Simulation summary

Task: estimate the DFT-LDA result for Sc4AuCu2Ga in R-3m, No. 166.
Answer: density of states N(E) averaged over approximately E_F ± 0.2 eV 0.826 states/eV per atom

Q: What does WC give for FeCo2Pb in Fm-3m, No. 225 (fixed FeCo2Ga cell)?
A: The density of states N(E) averaged over approximately E_F ± 0.2 eV is 1.535 states/eV per atom, the Fermi velocity averaged over the Fermi surface is 1.759 10⁵ m/s, the spin polarization ratio near the Fermi energy is -75.38 % and the max. atomic spin moment m_s is 2.658 μB.

Q: What does GGA-PBEsol give for HgSn3TeSe3 in Amm2?
A: The density of states N(E) averaged over approximately E_F ± 0.2 eV is 0.263 states/eV per atom.

Task: estimate the r²SCAN result for MoRu8 in I4/mmm, No. 139.
Answer: density of states N(E) averaged over approximately E_F ± 0.2 eV 1.053 states/eV per atom, Hill shear modulus 173.2 GPa, Young's modulus (Voigt–Reuss–Hill average) 441.1 GPa, stiffness matrix element C11 597.9 GPa, stiffness matrix element C12 123.5 GPa and stiffness matrix element C13 251.6 GPa

Q: What does r²SCAN give for Mn3Fe3PtCo in P4mm (-0.75% biaxial strain in the (001) plane)?
A: The density of states N(E) averaged over approximately E_F ± 0.2 eV is 1.005 states/eV per atom, the spin polarization ratio near the Fermi energy is -3.87 % and the max. atomic spin moment m_s is 3.045 μB.

Task: estimate the PBEsol+U result for RePt3O6 in Cmmm, No. 65 (fixed MnPt3O6 cell).
Answer: density of states N(E) averaged over approximately E_F ± 0.2 eV 0.546 states/eV per atom

Q: What does GGA-PBEsol give for Cd3Be2Se3Te2 in R3m, No. 160 (under an applied pressure of 4 GPa)?
A: The density of states N(E) averaged over approximately E_F ± 0.2 eV is 0.241 states/eV per atom.

Task: estimate the r²SCAN result for PtPdGe2 in Pmn2_1, No. 31 ((001) in-plane biaxial strain of +1.5%, no out-of-plane cell relaxation).
Answer: density of states N(E) averaged over approximately E_F ± 0.2 eV 0.255 states/eV per atom, strain energy 7.262 meV atom⁻¹ and average in-plane stress (tensile positive) 4.586 GPa